Calculated properties

| Formula | Space group | Functional | Result |
|---|---|---|---|
| monoclinic AcSr2TlS4 | P2/m, No. 10 | r²SCAN+rVV10 | first-neighbor distance r(Sr–S) 2.95 Å; first-neighbor distance r(Ac–S) 2.99 Å; first-neighbor distance r(Tl–S) 3.12 Å |
| tetragonal AgZr2Ge2 | P4/mbm, No. 127 | DFT (r2SCAN) | NN Ge–Ge separation 2.47 Å; first-neighbor distance r(Ag–Ge) 2.72 Å; first-neighbor distance r(Zr–Ge) 2.73 Å |